Within rev-vdW-DF2, an interstitial O atom beneath the ZrSi2(021) surface with Si termination (axes c < a < b, the most weakly bound atom of an adsorbed layer of 9.8 O atoms/nm² (6 per cell), with the others left on the surface, most stable site up to 2.58 Å deep) (remark: this method missed its lab check on pure metals; metastable, as a structure with a displaced host atom lies lower) is found to have an energy relative to adsorbed O of 0.44 eV. subsurface O_i in W(110) (O coverage 10.5 atoms/nm² (6 per cell), most weakly bound atom at its most stable site 2.15–4.3 Å below the surface, the rest staying adsorbed) was studied in RPBE on rescaled rev-vdW-DF2 geometries (remark: the same calculation in rev-vdW-DF2 missed its lab check on pure metals), where its energy relative to adsorbed O equals 4.65 eV. interstitial O in the subsurface region of the Si-terminated MnP-type RhSi(011) surface (b < a < c setting, least strongly bound O of an adlayer of 5.1 nm⁻² (4/cell), others kept on the surface, lowest-energy site at 2.15 to 4.3 Å depth) was studied in BEEF-vdW on rescaled rev-vdW-DF2 geometries (remark: the same calculation in rev-vdW-DF2 missed its lab check on pure metals; a host atom moved far off its site; reference state: metastable, as a structure with a displaced host atom lies lower), where its energy relative to adsorbed O equals 1.97 eV. an interstitial O atom beneath the RuAl(100) surface with Al termination (O coverage 9.8 atoms/nm² (7 per cell), most weakly bound atom at its most stable site 2.15–4.3 Å below the surface, the rest staying adsorbed) was studied in rev-vdW-DF2 (remark: this method missed its lab check on pure metals; the layer reconstructs the surface, and other reconstructions may be lower), where its energy relative to adsorbed O equals 2.62 eV.